Calculated properties

Q: What does HSE06 give for CsRb2ZnF6 in P2_1/c?
A: The calculated electronic band gap is 0.79 eV.

Task: estimate the HSE06 result for ordered Ba0.5Sr0.5F in R-3m.
Answer: calculated electronic band gap 0.00 eV

Q: What does r2SCAN+U+rVV10 give for AgFe2Br6Cl2 in P-1?
A: The calculated electronic band gap is 0.44 eV.

Task: estimate the r2SCAN+rVV10 result for C20H16Br2CuN8S2 in P-1.
Answer: calculated electronic band gap 1.30 eV

Task: estimate the r2SCAN result for BaMgSn in P4/nmm.
Answer: calculated electronic band gap 0.00 eV

Task: estimate the r2SCAN+rVV10 result for Cs6InAs3 in P21/m.
Answer: calculated electronic band gap 1.15 eV

Task: estimate the r2SCAN result for MnAu2Zn3 in Cmmm.
Answer: calculated electronic band gap 0.00 eV

Q: What does HSE06 give for Tl3NpS3 in P21/m?
A: The calculated electronic band gap is 0.43 eV.

Task: estimate the HSE06 result for Na2LiCrF6 in P2_1/c.
Answer: calculated electronic band gap 5.94 eV

Task: estimate the r2SCAN+rVV10 result for C12H8Br2CoN4 in Pnnm.
Answer: calculated electronic band gap 1.55 eV

Task: estimate the HSE06 result for BaV3O8 in P-1.
Answer: calculated electronic band gap 2.66 eV

Task: estimate the HSE06 result for MgInMoO4 in Imma.
Answer: calculated electronic band gap 2.03 eV